First-principles data

W2Al2S7O (Imm2); DFT (r2SCAN) (remark: doubtful: the cell and its end members may not have kept one structure); mixing energy relative to WAlO$_4$ and WAlS$_4$ in the Cmmm structure: 33.20 meV/atom
Al$_2$W$_2$S$_5$O$_3$ (Imm2, No. 44); DFT-PBEsol (remark: doubtful: the cell and its end members may not have kept one structure); mixing energy relative to WAlO$_4$ and WAlS$_4$ in the Cmmm structure: 59.91 meV/atom